Calculated properties

compound & space group & case & method & remark & result \\
\hline
Al1 As4 B1 Ga2 & #8 & neutral Cu$_\text{i}$, 48-atom supercell, referenced to the pure elements & PBEsol+D3(BJ) & doubtful: it includes the strain energy of another functional's geometry & formation energy 1.60 eV \\
Ca4Ag2InGa & R-3m & Zn substituting for Ga, 1 in 4 & r²SCAN & - & lattice constant a 5.261 Å; lattice constant c 25.75 Å; mean distance from the doped site to its 8 nearest neighbours 3.204 Å; change in volume per atom 0.051 % \\
Ba1 Fe2 Se4(100) surface & #87 & 7.7 Å thick film & MVS & doubtful & work function 5.76 eV \\
As1 C2 Ti3 & #194 & neutral V$_\text{Ti}$ (6-fold site), 48-atom supercell, referenced to the pure elements & GGA-PBEsol & - & formation energy 7.58 eV \\
Ga1 Pd1 Rh1 Zn1(110) surface & #99 & 10.7 Å thick film & GGA-PBEsol & - & density of states within about 0.2 eV of the Fermi level 0.317 states/eV per atom \\
iridium monoboride & #187 & - & HSE12 & - & density of states within about 0.4 eV of the Fermi level 0.229 states/eV per atom \\
S1 Zr2(11-20) surface & #164 & 7.0 Å thick film & r²SCAN & - & surface energy 1.75 J/m² \\
uranium difluoride dioxide & #166 & sheet, 3L & rVV10 & - & hole mass (harmonic mean over directions) 6.761 m_e \\
As1 Au1 Te1(001) surface & #62 & 8.6 Å thick film & GGA-PBEsol & - & surface energy 0.66 J/m² \\
Cr3 Sc1 W2 & #8 & - & HSE & - & density of states within about 0.4 eV of the Fermi level 0.614 states/eV per atom; energy of mixing from ScCr5 and ScW5 in the C2/m structure 30.21 meV/atom \\
SrAg2Te2 & C2/c & - & HSE & - & shortest distance between two atoms 2.739 Å \\
Ge6 S1 Se3 Te2 & #156 & neutral V$_\text{Ge}$ (site 6 of 6), supercell size: 36 atoms & HSE & - & theoretical widest gap near the Fermi level 0.812 eV; theoretical gap between filled and empty levels 0.000 eV \\
Mg3 Sr4 Zn2(110) surface & #12 & 4.3 Å thick film & r²SCAN & - & work function 2.51 eV \\
ordered In$_{0.75}$Al$_{0.25}$As$_{0.25}$Sb$_{0.75}$ & #156 & Si$_\text{As}$, 1 of 4 replaced & BEEF-vdW & - & substitution energy 1.17 eV \\
ordered InP$_{0.625}$Sb$_{0.375}$ & #8 & neutral V$_\text{In}$ (site 2 of 8), 32-atom supercell, referenced to the pure elements & GGA-PBEsol & doubtful & formation energy 1.54 eV \\
L12 VRh$_{3}$ & - & Sn$_\text{V}$, 1 of 8 replaced & r2SCAN+SOC & - & density of states within about 0.4 eV of the Fermi level 0.687 states/eV per atom \\
Ag1 In2 Ni1(010) surface & #44 & 10.8 Å thick film & HSE & doubtful & work function 4.17 eV \\
Be1 Cs4 P2(11-20) surface & #166 & 6.0 Å thick film & r²SCAN & - & ionization potential 1.54 eV \\
Nb11PdSe16 & Pm & - & HISS & - & density of states within about 0.4 eV of the Fermi level 0.239 states/eV per atom \\
Br6 Cs2 Hg1 Sn1 & #225 & neutral V$_\text{Sn}$, supercell size: 40 atoms & r²SCAN & doubtful: the moment doesn't fit the electron count, so bands are partly filled on this k-mesh & theoretical widest gap near the Fermi level 0.720 eV; theoretical gap between filled and empty levels 0.000 eV \\
Ca1 Ni1 P2 Pd1 & - & (100) film, thickness ≈ 8 Å & vdW-DF2 & - & density of states within about 0.2 eV of the Fermi level 0.432 states/eV per atom \\
Ga1 Ni2 P1 & #14 & - & r²SCAN & - & density of states within about 0.4 eV of the Fermi level 0.310 states/eV per atom \\
H1 Se2 Ta1 & #160 & sheet, 3L & rev-vdW-DF2 & doubtful & ionization potential 5.74 eV \\
ordered LaBiO$_{2}$I$_{1.5}$Br$_{0.5}$ & #107 & - & r2SCAN+D3(BJ) & - & volume 24.7 Å³ per atom \\